Calculated properties

r2SCAN run on tetragonal Mg₄SnGe (magnesium tin germanide) (P4/mmm, no. 123) finished: effective mass of electrons = 0.22 m0
r²SCAN+rVV10 run on C12H14N2O4S (Pc) finished: effective mass of electrons = 9.50 m0
r²SCAN+rVV10 run on Pu3TeBr7 (P3m1) finished: effective mass of electrons = 23.00 m0
r2SCAN run on tetragonal Ta₄Co₅Sb₅ (tantalum cobalt antimonide) (I-4, no. 82) finished: effective mass of electrons = 1.70 m0
r²SCAN+rVV10 run on KIF (I4/mmm) finished: effective mass of electrons = 0.97 m0
r2SCAN run on orthorhombic Ca₂PdO₃ (calcium palladium oxide) (Immm, no. 71) finished: effective mass of electrons = 0.50 m0
r2SCAN run on monoclinic Tl₂UV₂S₆ (thallium uranium vanadium sulfide) (C2/m, no. 12) finished: effective mass of electrons = 2.80 m0
r2SCAN run on triclinic Li₄Bi₂O₅ (lithium bismuth oxide) (P-1, no. 2) finished: effective mass of electrons = 1.50 m0
r²SCAN+rVV10 run on AgScTe2 (P-3m1) finished: effective mass of electrons = 0.56 m0
r²SCAN+rVV10 run on BaAg2SiSe2S2 (C2) finished: effective mass of electrons = 0.22 m0
r²SCAN+rVV10 run on monoclinic Sr₂YPaAs₄ (strontium yttrium protactinium arsenide) (P2/m, no. 10) finished: effective mass of electrons = 0.45 m0
r2SCAN run on gamma-Li₃PO₄ finished: effective mass of electrons = 0.64 m0